Compound, Symmetry, Case, Functional, Remark, Result
Pmc21 MgZnO2 doped with 1.3×10^21 cm^-3 F on O sites (3.12% substitution), -, "ordered alloy, periodic array of neutral dopants, site beside 2 Mg and 2 Zn, at the undoped r2SCAN lattice, site symmetry m, no spin-orbit coupling", LAK on r2SCAN geometries, "not checked against measurements; another form is close in energy, and other methods may prefer it", "electron–dopant coupling strength (RMS matrix element × cell volume, Δk = 0.74 Å⁻¹, 1.26 eV from the CB edge) 47 eV Å³"
monoclinic ZrO2, P21/c, "Pd on Zr's site, net spin 1 μB at charge -3 and 0 μB at charge -4", HISS, "it has rearranged away from the named sites; a lower electronic state was found; the carrier changes its orbital on the way; one vibration describes it poorly; the host also self-traps holes; such barriers missed their lab check, and real ones can be far lower", Marcus barrier for hole capture in charge state -4 1.66 eV